Calculated properties

[DFT-PBEsol] orthorhombic ScAlAs2 (space group Pnma, no. 62): E_form = -0.73 eV/atom
[DFT-PBEsol] zinc-blende YN: E_form = -1.58 eV/atom [observed: YN (fcc, Fm-3m): formation enthalpy -71.5 kcal/mol (298 K)]